Simulation summary

monoclinic La4O3S3 (P2/m) was studied in DFT (PBEsol), where its CBM effective mass equals 0.75 m_0.
monoclinic ordered Na0.5Li1.5CO3 (C2/m) (at 8 GPa) was studied in DFT (PBE), where its CBM effective mass equals 1.91 m_0.